DFT results

Compound & Symmetry & Theory & Result \\
\hline
K$_{5}$LiO$_{2}$Po & P4/mmm & HSE06 hybrid DFT & computed band gap 1.95 eV \\
Ti$_{4}$TaCo$_{5}$ & P4/mmm & SevenNet-0 (machine-learned potential) & elastic constant C$_{44}$ 17.82 GPa; ν$_{VRH}$ 0.454 \\